* the gas-phase silylation Sn(CH3)4 + SiH4 → Sn(SiH3)(CH3)3 + CH4: PBE0-D3(BJ)//ωB97X-D3(BJ) (remark: not checked against measurements) enthalpy change of the reaction at 298 K -49.2 kJ/mol